Compound; Symmetry; System; Theory; Remark; Result
Si(100)-(2×1), with one H on each dimer atom; -; "C atom (in C2H5O; bonded to 2 H, O and C) of reacted MeCHO (turned into C2H5O (with H from the slab, on Si)), coverage 0.85 per nm²"; HSE06 ΔSCF on r2SCAN+rVV10 geometries; "not checked against measurements; other products may be lower"; core-level C 1s binding-energy shift (relative to C bonded to H, O and C in gaseous MeCHO) -3.26 eV
(100)-oriented Si₀.₅Ge₀.₅ in the 2×1 dimer reconstruction with one chemisorbed H at every dimer atom; -; "C atom (in C4H9O; bonded to 2 H, O and C) of reacted butanal (turned into C4H9O (with H from the slab, on Si)), areal coverage of 0.82 per square nanometer"; r2SCAN ΔSCF on r2SCAN+rVV10 geometries; "not checked against measurements; one random arrangement of the alloy; other products may be lower"; "core-level C 1s binding-energy shift (relative to C bonded to H, O and C in gaseous butanal) -2.92 eV; initial-state part of the C 1s shift (relative to C bonded to H, O and C in gaseous butanal) -0.74 eV; final-state (screening) part of the C 1s shift (relative to C bonded to H, O and C in gaseous butanal) -2.18 eV"
hydroxylated α-cristobalite SiO₂(101) (single silanols, 4.9 OH/nm²); -; "C atom (in C8H21HfN2; bonded to 2 H, N and C; C-N 1.46 Å, C-C 1.53 Å; one of 3 alike) of the adsorbed product of the step O-Hf(NEt2)3* → O-HfH(NEt2)2* + EtN=CHMe (earlier: Hf(NEt2)4 binds at O-H and loses NEt2 as HNEt2), areal coverage of 0.61 per square nanometer"; PBEsol ΔSCF on r2SCAN+rVV10 geometries; "not checked against measurements; the product may have lower forms"; core-level C 1s binding-energy shift (relative to C bonded to 2 H, N and C in gaseous Hf(NEt2)4) -0.05 eV
clean amorphous InGaZnO₄ surface; -; C atom (bonded to H and 2 C, and to Ga of the surface) of intact adsorbed MgCp2, areal coverage of 0.86 per square nanometer; r2SCAN ΔSCF on r2SCAN+rVV10 geometries; "not checked against measurements; one small patch, and a learned potential made the glass; partly dissociated, with a bond stretched by over 18%; at best metastable, as a reacted form is lower"; "core-level C 1s binding-energy shift (relative to C bonded to H, 2 C and Mg in gaseous MgCp2) -0.56 eV; initial-state part of the C 1s shift (relative to C bonded to H, 2 C and Mg in gaseous MgCp2) 0.71 eV; final-state (screening) part of the C 1s shift (relative to C bonded to H, 2 C and Mg in gaseous MgCp2) -1.27 eV"
bare CoSi2(111), ending in a Si-Co-Si trilayer; -; "C atom (in C5MoO5; bonded to O and Mo; one of 5 alike) of reacted Mo(CO)6 (split into C5MoO5 (on Co and Si) and CO (on Co)), coverage 0.91 per nm²"; r2SCAN ΔSCF on r2SCAN+rVV10 geometries; "not checked against measurements; other products may be lower"; "core-level C 1s binding-energy shift (relative to C bonded to O and Mo in gaseous hexacarbonylmolybdenum, after adding the adsorbate-free surface's work function) -2.08 eV; initial-state part of the C 1s shift (relative to C bonded to O and Mo in gaseous hexacarbonylmolybdenum, after adding the adsorbate-free surface's work function) 0.27 eV; final-state (screening) part of the C 1s shift (relative to C bonded to O and Mo in gaseous hexacarbonylmolybdenum, after adding the adsorbate-free surface's work function) -2.35 eV"
Ru(0001), with a full layer of H in fcc hollows; -; "C atom (in C7H20NSi, which has no bond to the surface; bonded to 3 H and Si; C-Si 1.85 Å; one of 2 alike) of reacted SiMe3(NEt2) (turned into C7H20NSi (with H from the slab, with no bond to the surface)), coverage 0.99 per nm²"; RPBE ΔSCF on r2SCAN+rVV10 geometries; "not checked against measurements; other products may be lower; the hole is probably overscreened in this small cell; a charge-transfer final state, so the main line may lie higher"; core-level C 1s binding-energy shift (relative to C bonded to 3 H and Si in gaseous SiMe3(NEt2), after adding the adsorbate-free surface's work function) 0.78 eV
bare β-Si₃N₄ (0001) surface; -; C atom (bonded to O, and to N and Si of the surface) of intact adsorbed CO, areal coverage of 0.67 per square nanometer; HSE06 ΔSCF on r2SCAN+rVV10 geometries; "not checked against measurements; the surface is metastable, as it has a lower form; less sure, as electrons probably drifted into a level that the hole pulls down"; core-level C 1s binding-energy shift (relative to C bonded to O in gaseous CO) -3.13 eV
bare (110)-oriented molybdenum surface; -; C atom (bonded to H and 2 C) of intact adsorbed HfCp2Me2, areal coverage of 0.89 per square nanometer; PBEsol ΔSCF on r2SCAN+rVV10 geometries; "not checked against measurements; partly dissociated, with a bond stretched by over 18%; at best metastable, as a reacted form is lower"; core-level C 1s binding-energy shift (relative to C bonded to H, 2 C and Hf in gaseous HfCp2Me2, after adding the adsorbate-free surface's work function) -1.24 eV
bare (110) face of NiAl; -; "C atom (bonded to 3 H and C; one of 2 alike) of intact adsorbed HNEt2, areal coverage of 1.08 per square nanometer"; r2SCAN ΔSCF on r2SCAN+rVV10 geometries; "not checked against measurements; the hole is probably overscreened in this small cell"; "core-level C 1s binding-energy shift (relative to C bonded to 3 H and C in gaseous HNEt2, after adding the adsorbate-free surface's work function) -0.50 eV; final-state (screening) part of the C 1s shift (relative to C bonded to 3 H and C in gaseous HNEt2, after adding the adsorbate-free surface's work function) -1.86 eV"
TiN(111) with a complete O monolayer at the would-be N positions and 1/3 ML of H bound to O; -; "C atom (in C3H9Si; bonded to 3 H and Si; one of 3 alike) of the adsorbed product of the step O-H* + SiMe3(NMe2) → O-SiMe3* + HNMe2, areal coverage of 1.08 per square nanometer"; r2SCAN ΔSCF on r2SCAN+rVV10 geometries; "not checked against measurements; an idealized termination; the product may have lower forms; the hole is probably overscreened in this small cell"; "core-level C 1s binding-energy shift (relative to C bonded to 3 H and Si in gaseous SiMe3(NMe2), after adding the adsorbate-free surface's work function) -1.78 eV; final-state (screening) part of the C 1s shift (relative to C bonded to 3 H and Si in gaseous SiMe3(NMe2), after adding the adsorbate-free surface's work function) -1.39 eV"
a-HfO₂ (6.7 OH/nm²); -; "C atom (bonded to H and 2 C; one of 5 alike) of intact adsorbed PhSH, areal coverage of 0.84 per square nanometer"; PBEsol ΔSCF on r2SCAN+rVV10 geometries; "not checked against measurements; one small patch, and a learned potential made the glass"; core-level C 1s binding-energy shift (relative to C bonded to H and 2 C in gaseous PhSH, 1.39 and 1.40 Å from its heavy neighbours) -0.77 eV
hydroxylated α-Al₂O₃(0001) slab carrying 15.3 bridging OH groups per square nanometer of surface; -; "C atom (in C2H6AlO3; bonded to 3 H and Al) of the adsorbed product of the step O-AlMe2* + O3 → O-AlMe(OOOMe)* (earlier: AlMe3 monomer binds at O-H and loses Me as CH4), areal coverage of 0.73 per square nanometer"; PBEsol ΔSCF on r2SCAN+rVV10 geometries; "not checked against measurements; the product may have lower forms"; core-level C 1s binding-energy shift (relative to C bonded to 3 H and Al in gaseous AlMe3) -2.27 eV
bare (111)-oriented copper surface; -; "C atom (bonded to H and 2 C, and to Cu of the surface; one of 4 alike) of intact adsorbed CpH, areal coverage of 1.14 per square nanometer"; r2SCAN ΔSCF on r2SCAN+rVV10 geometries; not checked against measurements; "core-level C 1s binding-energy shift (relative to C bonded to H and 2 C in gaseous CpH, 1.35 and 1.49 Å from its heavy neighbours, after adding the adsorbate-free surface's work function) -1.13 eV; initial-state part of the C 1s shift (relative to C bonded to H and 2 C in gaseous CpH, 1.35 and 1.49 Å from its heavy neighbours, after adding the adsorbate-free surface's work function) 2.05 eV; final-state (screening) part of the C 1s shift (relative to C bonded to H and 2 C in gaseous CpH, 1.35 and 1.49 Å from its heavy neighbours, after adding the adsorbate-free surface's work function) -3.18 eV"
bare (110) face of RuAl; -; "C atom (in CO; bonded to O, and to 2 Ru of the surface) of reacted tricarbonyl(2,3-dimethylbutadiene)ruthenium (split into C8H10O2Ru (on Al and Ru) and CO (on Ru)), areal coverage of 1.00 per square nanometer"; RPBE ΔSCF on r2SCAN+rVV10 geometries; "not checked against measurements; other products may be lower"; core-level C 1s binding-energy shift (relative to C bonded to O and Ru in gaseous Ru(dmbd)(CO)3, after adding the adsorbate-free surface's work function) -2.75 eV
monoclinic ZrO₂(-111) hydroxylated to 4.5 bridged OH groups/nm²; -; "C atom (in C4H10O3P; bonded to 2 H, C and P) of reacted BuPO3H2 (split into C4H10O3P (on Zr) and H (on O)), areal coverage of 0.75 per square nanometer"; HSE06 ΔSCF on r2SCAN+rVV10 geometries; "not checked against measurements; other products may be lower"; core-level C 1s binding-energy shift (relative to C bonded to 2 H, C and P in gaseous BuPO3H2) -1.01 eV
SiO₂/4H-SiC(11-20) interface; -; "C atom (bonded to 1 O at 1.47 Å and 3 Si at 1.88 to 1.93 Å; 0.6 Å into the 4H-SiC from the interface) in a stack"; r2SCAN ΔSCF on HSE06 geometries; "atoms' shifts narrowly missed their lab check; one small model of the interface"; core-level C 1s binding-energy shift (relative to the mean line inside the 4H-SiC) 1.66 eV
unfunctionalized (0001) face of hexagonal La₂O₃; -; "C atom (in C2H6N; bonded to 3 H and N, and to La of the surface; C-N 1.47 Å, C-surface La 3.06 Å) of the adsorbed product of the step Hf(NMe2)4 → Hf(NMe2)3* + NMe2*, areal coverage of 0.83 per square nanometer"; HSE06 ΔSCF on r2SCAN+rVV10 geometries; "not checked against measurements; the product may have lower forms; a little less sure, as it converged slowly"; core-level C 1s binding-energy shift (relative to C bonded to 3 H and N in gaseous Hf(NMe2)4) -1.13 eV
bare W(110); -; "C atom (in C8H13Pt; bonded to H and 2 C, and to 2 W of the surface; one of 2 alike) of reacted Pt(MeCp)Me3 (split into C8H13Pt (on W) and CH3 (on W)), coverage 0.88 per nm²"; RPBE ΔSCF on r2SCAN+rVV10 geometries; "not checked against measurements; other products may be lower"; core-level C 1s binding-energy shift (relative to C bonded to H, 2 C and Pt in gaseous Pt(MeCp)Me3, 1.43, 1.43 and 2.33 Å from its heavy neighbours, after adding the adsorbate-free surface's work function) -0.87 eV
4H-SiC; P6₃mc; carbon vacancy, 4H polytype, charge +2, on the C site with 4 Si at 1.89 Å, atom: C with 4 Si at 1.85 to 1.92 Å, 3.1 Å from the defect; PBEsol ΔSCF on r2SCAN geometries; such values missed their lab check; "core-level C 1s binding-energy shift (relative to the same site in the perfect crystal) 0.93 eV; core-level C 1s binding-energy shift (relative to the mean over C's sites in the perfect crystal) 0.95 eV"
clean (001) face of TiSi₂ in the C54 structure; -; "C atom (bonded to H and 2 C; one of 2 alike) of intact adsorbed HfCp(NMe2)3, areal coverage of 0.64 per square nanometer"; PBEsol ΔSCF on r2SCAN+rVV10 geometries; "not checked against measurements; the thin slab distorts; the surface is metastable, as it has a lower form; partly dissociated, with a bond stretched by over 18%"; core-level C 1s binding-energy shift (relative to C bonded to H, 2 C and Hf in gaseous HfCp(NMe2)3, after adding the adsorbate-free surface's work function) -1.84 eV
bare AlN(10-10); -; "C atom (in CH3In; bonded to 3 H and In) of reacted InMe3 (split into CH3In (on N) and 2 × CH3 (on Al)), coverage 1.08 per nm²"; HSE06 ΔSCF on r2SCAN+rVV10 geometries; "not checked against measurements; other products may be lower"; core-level C 1s binding-energy shift (relative to C bonded to 3 H and In in gaseous InMe3) 0.15 eV
Ir(111) with a quarter monolayer of O adsorbed at fcc hollows in a (2×2) pattern; -; "C atom (in C10H10Co2O4; bonded to H, C and Co, and to Ir of the surface) of reacted dicobalt hexacarbonyl tert-butylacetylene (split into C10H10Co2O4 (on Ir), CO (on Ir and O) and CO2 (with O from the slab, with no bond to the surface)), areal coverage of 0.98 per square nanometer"; PBEsol ΔSCF on r2SCAN+rVV10 geometries; "not checked against measurements; other products may be lower"; core-level C 1s binding-energy shift (relative to C bonded to H, C and 2 Co in gaseous CCTBA, after adding the adsorbate-free surface's work function) -1.36 eV
bare NiSi (010) substrate (Pnma axes, b < a, c); -; C atom (bonded to H and 2 C, and to Ni of the surface) of intact adsorbed hexafluoroacetylacetone (enol), areal coverage of 0.89 per square nanometer; PBEsol ΔSCF on r2SCAN+rVV10 geometries; "not checked against measurements; the thin slab distorts; the surface is metastable, as it has a lower form"; core-level C 1s binding-energy shift (relative to C bonded to H and 2 C in gaseous Hhfac, after adding the adsorbate-free surface's work function) -2.28 eV